Task: estimate the rVV10 result for Zr3HfI8 (R3m) (remark: without LO-TO splitting).
Answer: highest optical phonon frequency at Γ 216 cm-1

Task: estimate the r2SCAN+rVV10 result for PtVS3Te (P3m1) (constrained to the SnPtS3Te lattice) (remark: without LO-TO splitting).
Answer: highest optical phonon frequency at Γ 322 cm-1